At the PBE0-D3(BJ)/SMD//B3LYP-D4 level, the aqueous cleavage of the Si-O bond of SiF3-OSi(OH)3 (a cluster model of SiO2) by water (helped by H3PO4) (3 further explicit waters, etchant at 1 mol/L, associative path) (remark: this method missed its lab check; the change with temperature is unreliable) shows a log10 of the Eyring rate per bond in s⁻¹ (80 °C, 1 mol/L of etchant) of 4.6 and a log10 of the Eyring rate per bond in s⁻¹ (160 °C, 1 mol/L of etchant) of 4.0.

According to PBE0-D3(BJ)/SMD//B3LYP-D4, HF2⁻ attack in aqueous solution that breaks the Si–Si bond of SiF-Si at a (111)-type corner of a ten-atom silicon cage passivated with hydrogen (3 further explicit waters, etchant at 1 mol/L, associative path) (remark: this method missed its lab check; the change with temperature is unreliable) has a log10 of the Eyring rate per bond in s⁻¹ (80 °C, 1 mol/L of etchant) of -1.9.